First-principles data

## bare β-Ga₂O₃ (010) surface, F atom (bonded to 2 Ga of the surface; one of 3 alike) of reacted NF3 (split into NO (with O from the slab, with no bond to the surface) and 3 × F (on Ga)), surface concentration Γ = 0.73 nm⁻²
r2SCAN+rVV10 results
remark: the surface is metastable, as it has a lower form; other products may be lower
shortest bond length F-Ga (to the surface): 1.85 Å
longest bond length F-Ga (to the surface): 2.18 Å
height above the adsorbate-free surface's top heavy atom: 0.0 Å